Crystal, Symmetry, Case, Theory, Remark, Result
ZnInGaO4, R3m, Ag on Ga's site, r²SCAN with HSE06 band edges, -, "E_ZPL (hole capture, initial charge -1) 2.00 eV; relaxation energy for hole capture in charge state -1 0.72 eV; average phonon energy for hole capture in charge state -1 57 meV; lower bound on the Huang–Rhys factor S for hole capture in charge state -1 12.6; ΔE_b (classical, nonradiative hole capture, q = -1) 0.57 eV; emission FWHM at 300 K for hole capture in charge state -1 0.53 eV"
non-crystalline SiO2 with 4.1 surface OH groups per square nanometer, -, "reaction O-H* + Hf(NMe2)4 → O-Hf(NMe2)3* + HNMe2 (Hf(NMe2)4 = tetrakis(dimethylamido)hafnium) at a full inhibitor layer of 2,2,6,6-tetramethyl-3,5-heptanedione (enol) (bound by Hthd + OH* → C11H19O2* + H2O; 1.4 per nm²), less one molecule per cell,, cell footprint 1.45 nm², gas pressure set to 10 Pa", transition-state theory on ωB97M-V//r²SCAN+rVV10, "not checked against measurements; from a constrained structure, not a true saddle; one patch of a glass that a learned potential made; the slab has a lower form; with estimated vibrations", "Arrhenius parameter E_a for the rate constant from the adsorbed state at 250 °C 0.24 eV; log10 of the first-order rate constant for reaction of the adsorbed species, in s⁻¹, at 250 °C 10.8; lg of the reactive collision probability at the surface at 250 °C -0.3"